Computed values

Task: estimate the MACE-MPA-0 (machine-learned potential) result for monoclinic CdCu2SSnTe3 [Cm].
Answer: lowest optical phonon at the zone centre (negative if imaginary) 45.60 cm⁻¹

Task: estimate the PBEsol result for HfZrPt2Pd4 [P4/mmm].
Answer: lowest optical phonon at the zone centre (negative if imaginary) 99.67 cm⁻¹